Simulation summary

Compound  System  Theory  Remark  Result
pristine (0001) facet of α-phase Al<sub>2</sub>O<sub>3</sub>  surface Al atom (bonded to 5 O; 1.5 Å below the adsorbate-free surface's top heavy atom) beside intact adsorbed hexafluoroacetylacetone (enol), 0.73 nm⁻² coverage  r2SCAN ΔSCF on r2SCAN+rVV10 geometries  its lab check passed, but had no case like this; its calibration, in a metal, may not carry over; at best metastable, as a reacted form is lower; a bond of the surface opens  core-level Al 2p3/2 binding energy (from the vacuum level of the adsorbate-free surface, calibrated to one measured line) 78.98 eV
bare RuAl(110)  surface Al atom (bonded to 6 Ru and 4 Al, and to Br of the adsorbate; 0.1 Å below the adsorbate-free surface's top heavy atom) beside reacted HBr (split into Br (on Al and Ru) and H (on Ru)), coverage 1.00 per nm²  PBEsol ΔSCF on r2SCAN+rVV10 geometries  its lab check passed, but had no case like this; its calibration, in a metal, may not carry over; other products may be lower  core-level Al 2p3/2 binding energy (from the Fermi level, calibrated to one measured line) 72.50 eV
Al(111) (clean surface)  surface Al atom (bonded to 9 Al, and to Hf of the adsorbate; 0.1 Å above the adsorbate-free surface's top heavy atom; one of 2 alike) beside intact adsorbed Hf(NMe2)4, 0.91 nm⁻² coverage  PBEsol ΔSCF on r2SCAN+rVV10 geometries  its lab check passed, but had no case like this  core-level Al 2p3/2 binding energy (from the Fermi level, calibrated to one measured line) 72.49 eV; core-level Al 2p3/2 binding-energy shift (relative to the substrate's own line) -0.15 eV
bare NiAl(110)  surface Al atom (bonded to 6 Ni and 2 Al, and to F of the adsorbate; 0.1 Å above the adsorbate-free surface's top heavy atom) beside reacted CF2 (split into CF (on Al and Ni) and F (on Al)), coverage 1.08 per nm²  PBEsol ΔSCF on r2SCAN+rVV10 geometries  its lab check passed, but had no case like this; its calibration, in a metal, may not carry over; other products may be lower  core-level Al 2p3/2 binding energy (from the Fermi level, calibrated to one measured line) 72.93 eV
partially F-terminated AlN(0001) (three F to every four top Al atoms)  surface Al atom (bonded to F and 3 N; 1.8 Å below the surface's top heavy atom; one of 6 alike)  HSE06 ΔSCF on r2SCAN+rVV10 geometries  its lab check passed, but had no case like this; the slab has an unscreened polarization field; its calibration, in a metal, may not carry over  core-level Al 2p3/2 binding energy (from the vacuum level, calibrated to one measured line) 80.72 eV
amorphous SiO<sub>2</sub> surface at a coverage of 4.1 F atoms per nm²  Al atom (in CH3AlCl; bonded to C and Cl, and to 2 O of the surface) of reacted AlMe2Cl (split into CH3AlCl (on O) and CH3 (on Si)), 0.69 nm⁻² coverage  HSE06 ΔSCF on r2SCAN+rVV10 geometries  its lab check passed, but had no case like this; one small patch, and a learned potential made the glass; the surface is metastable, as it has a lower form; its calibration, in a metal, may not carry over; other products may be lower  core-level Al 2p3/2 binding energy (from the vacuum level of the adsorbate-free surface, calibrated to one measured line) 80.40 eV